At the r²SCAN+rVV10 level, the etch step (*Ge)(*GeH)Ge(OH)2 + H2O(g) + H2O(g) → (*Ge)Ge(OH)3 + *GeH2 + H2O(g) (H2O breaking the Ge-Ge chain bond, with a second H2O as the proton's relay; once the site has reacted with 1 H2O) on H-terminated Ge(110) (one H per surface Ge atom) (1.36 nm² supercell) (remark: the saddle covers only a later part of the step) shows a Ge-O distance at the transition state (a bond that the reaction forms) of 1.84 Å, a O-H distance at the transition state (a bond that the reaction forms) of 1.01 Å, a Ge-H distance at the transition state (a bond that the reaction forms) of 1.93 Å, an O-H bond length at the saddle point, shorter of two broken bonds of 1.15 Å, an O-H distance at the TS (longer of the two bonds cleaved) of 1.63 Å and a scissile Ge–Ge bond length in the transition-state geometry of 3.87 Å.